DFT results

SiO2(101) (α-cristobalite, 4.9 single silanols/nm²), band of the bend of OH bonded to Si (mixed with the Si-O stretch of OH bonded to Si; motion of the slab's own bonds; the lower in wavenumber of 2 such; 4 modes per cell) at the reacting site after the step O-H* + HfCp2Cl2 → O-Hf(C5H5)2Cl* + HCl, 1.6 nm² surface cell; r²SCAN+rVV10 (remark: such values missed their lab check in r2SCAN+rVV10; the product may have lower forms); position of the band's lowest-lying mode in the harmonic approximation: 878 cm⁻¹; highest harmonic normal-mode frequency within the band: 907 cm⁻¹; harmonic frequency (E ⊥ surface): 901 cm⁻¹; harmonic wavenumber ν̃ probed by an in-plane electric field: 886 cm⁻¹